Calculated properties

1. Ga2 Hf3 in No. 127: HSE06 energy of formation -0.5 eV/atom
2. Cu1 Mn1 O3 Se1 Sr2 in No. 129: PBEsol+DMFT largest lasting moment of a d shell in the paramagnet 3.848 μB, largest instantaneous moment of a d shell 3.932 μB